Calculated properties

| Crystal | Symmetry | System | Method | Cell volume per atom [A^3/atom] |
|---|---|---|---|---|
| NiV5 | Cmmm | - | DFT-HSE06 | 12.5 |
| BiSrBaF | P4/nmm | - | DFT-r2SCAN | 33.1 |
| BiSbOS2 | P4/nmm | (001) in-plane biaxial strain of +1.5% | SevenNet-l3i5+D3(BJ) (machine-learned potential) | 20.8 |
| TiAg4S4 | I-42m | - | B3LYP+SOC | 24.1 |